First-principles data

ordered W<sub>0.75</sub>Mo<sub>0.25</sub>S<sub>0.75</sub>Se<sub>1.25</sub> (P3m1, no. 156), (0001) biaxial strain, ε = +2% by PET-OMAD-S+D3(BJ) (machine-learned potential) → lowest zone-center optical phonon frequency (negative if imaginary) 21.48 cm-1
SrHfF6 (R-3m) by r2SCAN+rVV10 → calculated band gap 7.54 eV
HfSn<sub>2</sub>O<sub>6</sub> (P-31m, no. 162), [0001] axis strained uniaxially by +2.4% by r2SCAN meta-GGA → atomic volume 12.2 Å³/atom
CdCl2 (R-3m) by r2SCAN+D3(BJ) → highest Γ-point phonon frequency of the simulation cell 243.6 cm-1